Ti2O3F [No. 58] by r2SCAN+U -> dNN(Ti–O) 1.88 Å, dNN(Ti–F) 1.99 Å
PdTiHf [No. 107] by r2SCAN meta-GGA -> dNN(Ti–Pd) 2.75 Å, dNN(Hf–Pd) 2.87 Å
RbYZnBr6 [P312] by r2SCAN+rVV10 -> dNN(Zn–Br) 2.63 Å, dNN(Y–Br) 2.79 Å, dNN(Rb–Br) 3.37 Å
Fe2BaC2 [No. 139] by r2SCAN meta-GGA -> dNN(Fe–C) 1.93 Å, dNN(Ba–C) 3.24 Å